formula & symmetry & system & method & result \\
\hline
BeAlSiO3N & P21/m & temperature: 300, grain: 20 & r²SCAN & lattice thermal conductivity in its best direction at 300 K by the Boltzmann equation in r2SCAN 124.74 W/(m K); mean lattice thermal conductivity with one isotope of each element at 300 K by the Boltzmann equation in r2SCAN 79.01 W/(m K); share of the heat-carrying phonons' scattering that is by four-phonon collisions at 300 K by the Boltzmann equation in r2SCAN 3.2 %; free path beyond which half of the heat is carried at 300 K by the Boltzmann equation in r2SCAN 102.9 nm; lattice thermal conductivity along a at 300 K by the Boltzmann equation in r2SCAN 53.44 W/(m K); lattice thermal conductivity along b at 300 K by the Boltzmann equation in r2SCAN 124.74 W/(m K) \\
La6IrO12 & R-3 & - & r²SCAN & free path beyond which half of the heat is carried at 300 K by the Boltzmann equation in r2SCAN 37.8 nm; share of the heat-carrying phonons' scattering that is by four-phonon collisions at 300 K by the Boltzmann equation in r2SCAN 4.8 %; ratio of the lattice thermal conductivity to the linear expansion at 300 K in r2SCAN 0.46 MW/m \\
Zr4CN3(10-10) surface & P-3m1 & - & r²SCAN & surface energy 2.02 J/m2 \\
BaGa2Te4 & P4/nbm & - & r²SCAN+rVV10 & volume 34.7 Å³/atom \\
PtAuInBi & P-6m2 & - & r²SCAN & lowest plasma frequency of any direction 3.65 eV; highest plasma frequency of any direction 5.97 eV; plasma frequency along a 5.97 eV; plasma frequency along b 5.97 eV; plasma frequency along c 3.65 eV; root-mean-square Fermi velocity 7.54 10⁵ m/s \\
benitoite-type BaSi4O9 & - & temperature: 300 & r²SCAN & lattice thermal conductivity along c at 300 K by the Boltzmann equation in r2SCAN 8.46 W/(m K) \\
CuSiP2 & I-42d & spin-orbit: if heavy & r²SCAN with the coupling to phonons & Sommerfeld coefficient γ in r2SCAN, with any correction for spin-orbit coupling 10.44 mJ/(mol K²) \\
HfCu(101) surface & P4/nmm & - & r²SCAN & surface energy 2.16 J/m2 \\